Calculations on substitutional arsenic on the germanium site in cristobalite-like germanium diselenide (No. 122) with r²SCAN+rVV10 yield a net atomic charge of As from Bader analysis, defect charge state +1 of 0.61 e, a net atomic charge of As from Bader analysis, defect charge state 0 of 0.59 e and a net atomic charge of As from Bader analysis, defect charge state -1 of 0.58 e.
With r2SCAN, we obtain for interstitial arsenic in calcium fluoride (CaF2) (No. 225) (remark: this charge state isn't settled) a net atomic charge of As from Bader analysis, defect charge state -2 of -1.23 e and a net atomic charge of As from Bader analysis, defect charge state -3 of -1.90 e.